{"formula": "amorphous In-Ga-Zn oxide (In:Ga:Zn = 3:2:1)", "case": "O atom (neighbours Ga at 1.87 Å (which has 4 O), Ga at 1.93 Å (4 O), In at 2.13 Å (6 O); 1.46 Å from the defect) at an O vacancy (charge +2; the missing O was bonded to 1 In and 2 Ga; nearest metals Ga at 1.7 Å, In at 2.4 Å, Ga at 2.9 Å, Ga at 3.0 Å and In at 3.4 Å), 1 eV broadening, energy scale calibrated to ZnO's measured peak", "xc": "r2SCAN with a full core hole", "remark": "such values missed their lab check; a learned potential made the glass; includes a lasting rearrangement of the glass", "O K-edge absorption onset at a cross section of 0.25 Mb [eV]": 532.30, "O K-edge XAS centroid (528–548 eV) [eV]": 538.23, "X-ray absorption peak energy E_p (O K edge, 1st of 2 peaks) [eV]": 534.5, "hν at the 2nd of 2 O K-edge absorption maxima [eV]": 536.6}
{"formula": "amorphous In-Ga-O with In:Ga = 1:5", "case": "O atom (neighbours Ga at 1.87 Å (which has 4 O), Ga at 1.89 Å (4 O), In at 2.11 Å (5 O); 2.23 Å from the defect) at an O vacancy (charge 0; the missing O was bonded to 3 Ga; nearest metals Ga at 1.5 Å, Ga at 1.6 Å, Ga at 2.3 Å, In at 3.1 Å and Ga at 3.4 Å), 1 eV broadening, energy scale calibrated to ZnO's measured peak", "xc": "LAK with a full core hole on r2SCAN geometries", "remark": "such values missed their lab check; a learned potential made the glass", "O K-edge absorption onset at a cross section of 0.25 Mb [eV]": 532.03, "O K-edge XAS centroid (528–548 eV) [eV]": 538.75, "X-ray absorption peak energy E_p (O K edge, 1st of 4 peaks) [eV]": 532.9, "hν at the 2nd of 4 O K-edge absorption maxima [eV]": 536.3, "O K-edge absorption peak energy (3rd of 4 peaks) [eV]": 543.0, "position of the 4th of 4 absorption peaks at the O K edge [eV]": 545.6}
{"formula": "reduced-density amorphous InGaZnO4 (ρ = 5.53 g cm⁻³)", "case": "O atom (neighbours Ga at 1.81 Å (which has 4 O), In at 2.11 Å (6 O), In at 2.34 Å (5 O); 3.36 Å from the defect) at an O vacancy (charge +2; the missing O was bonded to 1 Ga and 2 Zn; nearest metals Zn at 2.3 Å, Ga at 2.3 Å, Ga at 3.0 Å, Zn at 3.2 Å and Ga at 3.8 Å), 1 eV broadening, energy scale calibrated to ZnO's measured peak", "xc": "LAK with a full core hole on r2SCAN geometries", "remark": "such values missed their lab check; a learned potential made the glass; includes a lasting rearrangement of the glass", "O K-edge absorption onset at a cross section of 0.25 Mb [eV]": 531.47, "O K-edge XAS centroid (528–548 eV) [eV]": 538.29, "X-ray absorption peak energy E_p (O K edge, 1st of 3 peaks) [eV]": 533.1, "hν at the 2nd of 3 O K-edge absorption maxima [eV]": 536.1, "O K-edge absorption peak energy (3rd of 3 peaks) [eV]": 543.7}
{"formula": "amorphous In-Zn-O with In:Zn = 1:2", "case": "O atom (of a hydroxyl; neighbours Zn at 2.05 Å (which has 4 O), Zn at 2.12 Å (4 O), In at 2.25 Å (6 O); H at 0.971 Å; 0.97 Å from the defect) at interstitial H (charge +1; as a hydroxyl; nearest metals Zn at 2.4 Å, Zn at 2.5 Å, In at 2.7 Å, In at 2.7 Å and Zn at 3.0 Å), 1 eV broadening, energy scale calibrated to ZnO's measured peak", "xc": "r2SCAN with a full core hole", "remark": "such values missed their lab check; a learned potential made the glass", "O K-edge absorption onset at a cross section of 0.25 Mb [eV]": 533.69, "O K-edge XAS centroid (528–548 eV) [eV]": 539.17, "X-ray absorption peak energy E_p (O K edge, 1st of 3 peaks) [eV]": 536.3, "hν at the 2nd of 3 O K-edge absorption maxima [eV]": 539.7, "O K-edge absorption peak energy (3rd of 3 peaks) [eV]": 543.6}
{"formula": "amorphous Ga-Zn oxide (Ga:Zn = 2:1)", "case": "O atom (of a hydroxyl; neighbours Ga at 1.84 Å (which has 4 O), Ga at 1.92 Å (5 O); H at 0.993 Å; 0.99 Å from the defect) at interstitial H (charge +1; as a hydroxyl; nearest metals Ga at 2.3 Å, Ga at 2.4 Å, Ga at 2.6 Å, Ga at 3.3 Å and Ga at 3.3 Å), 1 eV broadening, energy scale calibrated to ZnO's measured peak", "xc": "LAK with a full core hole on r2SCAN geometries", "remark": "such values missed their lab check; a learned potential made the glass", "O K-edge absorption onset at a cross section of 0.25 Mb [eV]": 534.23, "O K-edge XAS centroid (528–548 eV) [eV]": 539.99, "X-ray absorption peak energy E_p (O K edge, 1st of 2 peaks) [eV]": 536.4, "hν at the 2nd of 2 O K-edge absorption maxima [eV]": 540.3}
{"formula": "amorphous In-Ga-Zn oxide (In:Ga:Zn = 1:4:1)", "case": "O atom (neighbours Ga at 1.86 Å (which has 4 O), In at 2.05 Å (5 O), In at 2.16 Å (5 O)), defect-free, quenched sample 7, 1 eV broadening, energy scale calibrated to ZnO's measured peak", "xc": "r2SCAN with a full core hole", "remark": "such values missed their lab check; a learned potential made the glass", "O K-edge absorption onset at a cross section of 0.25 Mb [eV]": 531.85, "O K-edge XAS centroid (528–548 eV) [eV]": 538.53, "X-ray absorption peak energy E_p (O K edge, 1st of 4 peaks) [eV]": 532.9, "hν at the 2nd of 4 O K-edge absorption maxima [eV]": 534.8, "O K-edge absorption peak energy (3rd of 4 peaks) [eV]": 536.7, "position of the 4th of 4 absorption peaks at the O K edge [eV]": 546.9}
{"formula": "amorphous Ga-Zn oxide (Ga:Zn = 1:1)", "case": "O atom (neighbours Ga at 1.91 Å (which has 4 O), Ga at 1.92 Å (4 O), Zn at 1.98 Å (4 O), Zn at 2.25 Å (4 O)), defect-free, quenched sample 2, 1 eV broadening, energy scale calibrated to ZnO's measured peak", "xc": "LAK with a full core hole on r2SCAN geometries", "remark": "such values missed their lab check; a learned potential made the glass", "O K-edge absorption onset at a cross section of 0.25 Mb [eV]": 533.05, "O K-edge XAS centroid (528–548 eV) [eV]": 538.57, "X-ray absorption peak energy E_p (O K edge, 1st of 2 peaks) [eV]": 534.9, "hν at the 2nd of 2 O K-edge absorption maxima [eV]": 546.5}
{"formula": "amorphous In-Zn-O with In:Zn = 5:1", "case": "O atom (neighbours Zn at 1.85 Å (which has 4 O), In at 2.04 Å (5 O), In at 2.04 Å (6 O)), defect-free, quenched sample 4, 1 eV broadening, energy scale calibrated to ZnO's measured peak", "xc": "LAK with a full core hole on r2SCAN geometries", "remark": "such values missed their lab check; a learned potential made the glass", "O K-edge absorption onset at a cross section of 0.25 Mb [eV]": 531.58, "O K-edge XAS centroid (528–548 eV) [eV]": 538.53, "X-ray absorption peak energy E_p (O K edge, 1st of 3 peaks) [eV]": 533.8, "hν at the 2nd of 3 O K-edge absorption maxima [eV]": 535.2, "O K-edge absorption peak energy (3rd of 3 peaks) [eV]": 539.1}
{"formula": "amorphous In-Ga-Zn oxide (In:Ga:Zn = 1:1:2)", "case": "O atom (neighbours Ga at 1.84 Å (which has 4 O), Ga at 1.88 Å (4 O), Zn at 1.95 Å (4 O)), defect-free, quenched sample 7, 1 eV broadening, energy scale calibrated to ZnO's measured peak", "xc": "r2SCAN with half a core hole", "remark": "such values missed their lab check; a learned potential made the glass", "O K-edge absorption onset at a cross section of 0.25 Mb [eV]": 532.62, "O K-edge XAS centroid (528–548 eV) [eV]": 539.16, "X-ray absorption peak energy E_p (O K edge, 1st of 3 peaks) [eV]": 534.9, "hν at the 2nd of 3 O K-edge absorption maxima [eV]": 537.6, "O K-edge absorption peak energy (3rd of 3 peaks) [eV]": 540.8}
{"formula": "amorphous In-Ga-O with In:Ga = 3:1", "case": "O atom (neighbours Ga at 1.96 Å (which has 4 O), Ga at 1.97 Å (4 O), In at 2.17 Å (4 O); 2.24 Å from the defect) at an O vacancy (charge +2; the missing O was bonded to 3 In and 1 Ga; nearest metals Ga at 2.0 Å, In at 2.3 Å, In at 2.7 Å, In at 2.8 Å and In at 3.1 Å), 1 eV broadening, energy scale calibrated to ZnO's measured peak", "xc": "LAK with a full core hole on r2SCAN geometries", "remark": "such values missed their lab check; a learned potential made the glass", "O K-edge absorption onset at a cross section of 0.25 Mb [eV]": 531.87, "O K-edge XAS centroid (528–548 eV) [eV]": 538.12, "X-ray absorption peak energy E_p (O K edge, 1st of 3 peaks) [eV]": 533.2, "hν at the 2nd of 3 O K-edge absorption maxima [eV]": 536.1, "O K-edge absorption peak energy (3rd of 3 peaks) [eV]": 541.3}
{"formula": "amorphous oxide with a metal composition of In:Ga:Zn = 2:3:1", "case": "O atom (neighbours Ga at 2.01 Å (which has 5 O), In at 2.04 Å (5 O), Ga at 2.08 Å (5 O), Ga at 2.18 Å (5 O)), defect-free, quenched sample 1, 1 eV broadening, energy scale calibrated to ZnO's measured peak", "xc": "r2SCAN with half a core hole", "remark": "such values missed their lab check; a learned potential made the glass", "O K-edge absorption onset at a cross section of 0.25 Mb [eV]": 532.15, "O K-edge XAS centroid (528–548 eV) [eV]": 538.94, "X-ray absorption peak energy E_p (O K edge, 1st of 4 peaks) [eV]": 534.4, "hν at the 2nd of 4 O K-edge absorption maxima [eV]": 538.1, "O K-edge absorption peak energy (3rd of 4 peaks) [eV]": 540.6, "position of the 4th of 4 absorption peaks at the O K edge [eV]": 542.5}
{"formula": "amorphous oxide with a metal composition of In:Ga:Zn = 2:1:3", "case": "O atom (neighbours Zn at 1.97 Å (which has 4 O), In at 2.10 Å (5 O), In at 2.13 Å (6 O), Zn at 2.19 Å (5 O)), defect-free, quenched sample 6, 1 eV broadening, energy scale calibrated to ZnO's measured peak", "xc": "LAK with a full core hole on r2SCAN geometries", "remark": "such values missed their lab check; a learned potential made the glass", "O K-edge absorption onset at a cross section of 0.25 Mb [eV]": 531.96, "O K-edge XAS centroid (528–548 eV) [eV]": 538.20, "X-ray absorption peak energy E_p (O K edge, 1st of 3 peaks) [eV]": 534.1, "hν at the 2nd of 3 O K-edge absorption maxima [eV]": 537.6, "O K-edge absorption peak energy (3rd of 3 peaks) [eV]": 545.2}
{"formula": "amorphous In-Zn-O with In:Zn = 1:1", "case": "O atom (neighbours Zn at 1.95 Å (which has 4 O), Zn at 1.98 Å (4 O), In at 2.17 Å (5 O), In at 2.21 Å (6 O)), defect-free, quenched sample 7, 1 eV broadening, energy scale calibrated to ZnO's measured peak", "xc": "r2SCAN with half a core hole", "remark": "such values missed their lab check; a learned potential made the glass", "O K-edge absorption onset at a cross section of 0.25 Mb [eV]": 531.58, "O K-edge XAS centroid (528–548 eV) [eV]": 538.57, "X-ray absorption peak energy E_p (O K edge, 1st of 3 peaks) [eV]": 534.2, "hν at the 2nd of 3 O K-edge absorption maxima [eV]": 537.6, "O K-edge absorption peak energy (3rd of 3 peaks) [eV]": 541.7}
{"formula": "a-Ga2O3", "case": "O atom (neighbours Ga at 1.81 Å (which has 4 O), Ga at 1.84 Å (4 O), Ga at 1.95 Å (4 O)), defect-free, quenched sample 7, 1 eV broadening, energy scale calibrated to ZnO's measured peak", "xc": "r2SCAN with half a core hole", "remark": "such values missed their lab check; a learned potential made the glass", "O K-edge absorption onset at a cross section of 0.25 Mb [eV]": 533.29, "O K-edge XAS centroid (528–548 eV) [eV]": 539.51, "X-ray absorption peak energy E_p (O K edge, 1st of 2 peaks) [eV]": 536.0, "hν at the 2nd of 2 O K-edge absorption maxima [eV]": 539.8}
{"formula": "amorphous oxide with a metal composition of In:Ga:Zn = 5:1:3", "case": "O atom (neighbours Ga at 1.82 Å (which has 4 O), In at 2.07 Å (5 O), In at 2.19 Å (6 O)), defect-free, quenched sample 5, 1 eV broadening, energy scale calibrated to ZnO's measured peak", "xc": "r2SCAN with a full core hole", "remark": "such values missed their lab check; a learned potential made the glass", "O K-edge absorption onset at a cross section of 0.25 Mb [eV]": 531.99, "O K-edge XAS centroid (528–548 eV) [eV]": 538.84, "X-ray absorption peak energy E_p (O K edge, 1st of 4 peaks) [eV]": 533.9, "hν at the 2nd of 4 O K-edge absorption maxima [eV]": 536.9, "O K-edge absorption peak energy (3rd of 4 peaks) [eV]": 539.8, "position of the 4th of 4 absorption peaks at the O K edge [eV]": 543.4}
{"formula": "amorphous In-Ga-Zn oxide (In:Ga:Zn = 2:1:2)", "case": "O atom (neighbours Zn at 1.96 Å (which has 5 O), Zn at 1.99 Å (5 O), In at 2.11 Å (6 O), In at 2.25 Å (6 O)), defect-free, quenched sample 7, 1 eV broadening, energy scale calibrated to ZnO's measured peak", "xc": "LAK with a full core hole on r2SCAN geometries", "remark": "such values missed their lab check; a learned potential made the glass", "O K-edge absorption onset at a cross section of 0.25 Mb [eV]": 531.89, "O K-edge XAS centroid (528–548 eV) [eV]": 538.80, "X-ray absorption peak energy E_p (O K edge, 1st of 4 peaks) [eV]": 533.5, "hν at the 2nd of 4 O K-edge absorption maxima [eV]": 536.7, "O K-edge absorption peak energy (3rd of 4 peaks) [eV]": 538.7, "position of the 4th of 4 absorption peaks at the O K edge [eV]": 545.9}
{"formula": "amorphous In-Zn oxide (In:Zn = 2:1)", "case": "O atom (neighbours Zn at 2.04 Å (which has 4 O), In at 2.11 Å (5 O), In at 2.20 Å (6 O), In at 2.57 Å (6 O)), defect-free, quenched sample 2, 1 eV broadening, energy scale calibrated to ZnO's measured peak", "xc": "r2SCAN with a full core hole", "remark": "such values missed their lab check; a learned potential made the glass", "O K-edge absorption onset at a cross section of 0.25 Mb [eV]": 531.24, "O K-edge XAS centroid (528–548 eV) [eV]": 537.93, "X-ray absorption peak energy E_p (O K edge, 1st of 2 peaks) [eV]": 533.0, "hν at the 2nd of 2 O K-edge absorption maxima [eV]": 537.5}
{"formula": "amorphous Ga-Zn-O with Ga:Zn = 1:5", "case": "O atom (neighbours Zn at 1.93 Å (which has 4 O), Zn at 1.98 Å (4 O), Zn at 1.99 Å (3 O), Zn at 2.23 Å (4 O); 3.94 Å from the defect) at an O vacancy (charge +2; the missing O was bonded to 4 Zn; nearest metals Zn at 2.0 Å, Zn at 2.2 Å, Zn at 2.6 Å, Zn at 2.9 Å and Zn at 3.3 Å), 1 eV broadening, energy scale calibrated to ZnO's measured peak", "xc": "r2SCAN with half a core hole", "remark": "such values missed their lab check; a learned potential made the glass", "O K-edge absorption onset at a cross section of 0.25 Mb [eV]": 531.57, "O K-edge XAS centroid (528–548 eV) [eV]": 538.91, "X-ray absorption peak energy E_p (O K edge, 1st of 3 peaks) [eV]": 533.8, "hν at the 2nd of 3 O K-edge absorption maxima [eV]": 538.5, "O K-edge absorption peak energy (3rd of 3 peaks) [eV]": 544.2}
{"formula": "amorphous oxide with a metal composition of In:Ga:Zn = 1:1:4", "case": "O atom (neighbours Ga at 1.87 Å (which has 4 O), Ga at 1.91 Å (5 O), Zn at 2.02 Å (4 O)), defect-free, quenched sample 6, 1 eV broadening, energy scale calibrated to ZnO's measured peak", "xc": "LAK with a full core hole on r2SCAN geometries", "remark": "such values missed their lab check; a learned potential made the glass", "O K-edge absorption onset at a cross section of 0.25 Mb [eV]": 532.53, "O K-edge XAS centroid (528–548 eV) [eV]": 538.48, "X-ray absorption peak energy E_p (O K edge, 1st of 2 peaks) [eV]": 534.8, "hν at the 2nd of 2 O K-edge absorption maxima [eV]": 540.9}
{"formula": "amorphous In-Ga-O with In:Ga = 1:2", "case": "O atom (neighbours Ga at 1.90 Å (which has 4 O), Ga at 2.02 Å (6 O), In at 2.08 Å (5 O), In at 2.49 Å (6 O)), defect-free, quenched sample 6, 1 eV broadening, energy scale calibrated to ZnO's measured peak", "xc": "LAK with a full core hole on r2SCAN geometries", "remark": "such values missed their lab check; a learned potential made the glass", "O K-edge absorption onset at a cross section of 0.25 Mb [eV]": 532.35, "O K-edge XAS centroid (528–548 eV) [eV]": 538.66, "X-ray absorption peak energy E_p (O K edge, 1st of 3 peaks) [eV]": 534.5, "hν at the 2nd of 3 O K-edge absorption maxima [eV]": 536.6, "O K-edge absorption peak energy (3rd of 3 peaks) [eV]": 538.9}
{"formula": "amorphous oxide with a metal composition of In:Ga:Zn = 2:1:1", "case": "O atom (of those within 4 Å) whose 1s level changes most at an O vacancy (charge 0)", "xc": "LAK with a full core hole on r2SCAN geometries", "remark": "such values missed their lab check; a learned potential made the glass; some sites may ionize in a larger cell; some sites include a lasting rearrangement of the glass", "mean O K-edge absorption onset over the 3 sites bonded to 3 In (cross-section threshold 0.25 Mb, 1 eV broadening, calibrated to the measured ZnO peak) [eV]": 531.01, "O K-edge absorption onset averaged over the 3 sites bonded to 3 In and 1 Zn (0.25 Mb threshold, 1 eV broadening, calibrated to the measured ZnO peak) [eV]": 531.32, "mean O K-edge absorption onset over the 3 sites bonded to 4 In (cross-section threshold 0.25 Mb, 1 eV broadening, calibrated to the measured ZnO peak) [eV]": 531.24, "arithmetic mean of the oxygen K-edge onsets of the 3 sites with bonds to 1 indium, 1 gallium and 2 zinc atoms (defined at 0.25 Mb, 1 eV spectral broadening, energy axis calibrated with the measured ZnO peak) [eV]": 531.76, "site-averaged O K-edge XANES centroid (33 sites, range 528–548 eV, broadening 1 eV, aligned to the experimental ZnO peak) [eV]": 538.42}
{"formula": "amorphous oxide with a metal composition of In:Ga:Zn = 1:3:6", "case": "O atom (neighbours Ga at 1.94 Å (which has 5 O), Zn at 2.04 Å (4 O), Zn at 2.19 Å (4 O), Zn at 2.22 Å (5 O)), defect-free, quenched sample 5, 1 eV broadening, energy scale calibrated to ZnO's measured peak", "xc": "r2SCAN with half a core hole", "remark": "such values missed their lab check; a learned potential made the glass", "O K-edge absorption onset at a cross section of 0.25 Mb [eV]": 531.44, "O K-edge XAS centroid (528–548 eV) [eV]": 538.56, "X-ray absorption peak energy E_p (O K edge, 1st of 3 peaks) [eV]": 534.0, "hν at the 2nd of 3 O K-edge absorption maxima [eV]": 537.6, "O K-edge absorption peak energy (3rd of 3 peaks) [eV]": 545.5}
{"formula": "amorphous In-Zn-O with In:Zn = 1:5", "case": "O atom (neighbours Zn at 1.91 Å (which has 3 O), Zn at 2.07 Å (4 O), Zn at 2.14 Å (4 O), In at 2.14 Å (5 O); 2.35 Å from the defect) at an O vacancy (charge +2; the missing O was bonded to 1 In and 3 Zn; nearest metals Zn at 1.7 Å, Zn at 1.9 Å, Zn at 2.5 Å, In at 2.7 Å and Zn at 3.3 Å), 1 eV broadening, energy scale calibrated to ZnO's measured peak", "xc": "r2SCAN with a full core hole", "remark": "such values missed their lab check; a learned potential made the glass; includes a lasting rearrangement of the glass", "O K-edge absorption onset at a cross section of 0.25 Mb [eV]": 531.80, "O K-edge XAS centroid (528–548 eV) [eV]": 538.34, "X-ray absorption peak energy E_p (O K edge, 1st of 2 peaks) [eV]": 533.4, "hν at the 2nd of 2 O K-edge absorption maxima [eV]": 544.2}
{"formula": "amorphous Ga-Zn-O with Ga:Zn = 5:1", "case": "O atom (neighbours Ga at 1.86 Å (which has 5 O), Ga at 1.87 Å (5 O), Ga at 2.06 Å (5 O), Zn at 2.43 Å (5 O)), defect-free, quenched sample 5, 1 eV broadening, energy scale calibrated to ZnO's measured peak", "xc": "r2SCAN with half a core hole", "remark": "such values missed their lab check; a learned potential made the glass", "O K-edge absorption onset at a cross section of 0.25 Mb [eV]": 532.48, "O K-edge XAS centroid (528–548 eV) [eV]": 539.36, "X-ray absorption peak energy E_p (O K edge, 1st of 3 peaks) [eV]": 534.1, "hν at the 2nd of 3 O K-edge absorption maxima [eV]": 536.7, "O K-edge absorption peak energy (3rd of 3 peaks) [eV]": 541.5}
{"formula": "amorphous In-Ga-O with In:Ga = 1:1", "case": "O atom (neighbours Ga at 1.82 Å (which has 4 O), In at 2.07 Å (5 O), In at 2.09 Å (6 O)), defect-free, quenched sample 7, 1 eV broadening, energy scale calibrated to ZnO's measured peak", "xc": "LAK with a full core hole on r2SCAN geometries", "remark": "such values missed their lab check; a learned potential made the glass", "O K-edge absorption onset at a cross section of 0.25 Mb [eV]": 532.10, "O K-edge XAS centroid (528–548 eV) [eV]": 538.67, "X-ray absorption peak energy E_p (O K edge, 1st of 3 peaks) [eV]": 533.3, "hν at the 2nd of 3 O K-edge absorption maxima [eV]": 538.7, "O K-edge absorption peak energy (3rd of 3 peaks) [eV]": 547.4}
{"formula": "amorphous oxide with a metal composition of In:Ga:Zn = 3:1:1", "case": "O atom (neighbours Zn at 1.96 Å (which has 3 O), Ga at 1.97 Å (5 O), In at 2.26 Å (6 O), In at 2.28 Å (5 O)), defect-free, quenched sample 8, 1 eV broadening, energy scale calibrated to ZnO's measured peak", "xc": "r2SCAN with a full core hole", "remark": "such values missed their lab check; a learned potential made the glass", "O K-edge absorption onset at a cross section of 0.25 Mb [eV]": 531.98, "O K-edge XAS centroid (528–548 eV) [eV]": 538.43, "X-ray absorption peak energy E_p (O K edge, 1st of 2 peaks) [eV]": 534.1, "hν at the 2nd of 2 O K-edge absorption maxima [eV]": 539.2}
{"formula": "amorphous oxide with a metal composition of In:Ga:Zn = 1:2:1", "case": "O atom (neighbours Ga at 1.82 Å (which has 4 O), Ga at 1.94 Å (5 O), In at 2.05 Å (5 O)), defect-free, quenched sample 7, 1 eV broadening, energy scale calibrated to ZnO's measured peak", "xc": "r2SCAN with a full core hole", "remark": "such values missed their lab check; a learned potential made the glass", "O K-edge absorption onset at a cross section of 0.25 Mb [eV]": 532.35, "O K-edge XAS centroid (528–548 eV) [eV]": 538.85, "X-ray absorption peak energy E_p (O K edge, 1st of 3 peaks) [eV]": 534.9, "hν at the 2nd of 3 O K-edge absorption maxima [eV]": 537.9, "O K-edge absorption peak energy (3rd of 3 peaks) [eV]": 542.2}